tetragonal Ag2CdSnTe4 (space group I-42m, no. 121) by HSE06+D3 → formation energy from the elements -0.21 eV atom⁻¹
orthorhombic SbScTe (space group Pnma, no. 62), gap: HSE06, wavelength: 589, thickness: 500 by r²SCAN with independent particles and HSE06's gap → polarization anisotropy of the absorption onset 0.11 eV, absorption coefficient at 589 nm 44.52 per μm, photovoltaic efficiency limit for an absorber thickness of 500 nm 1.3 %, ion-clamped dielectric constant within the independent-particle approximation (IPA) 25.31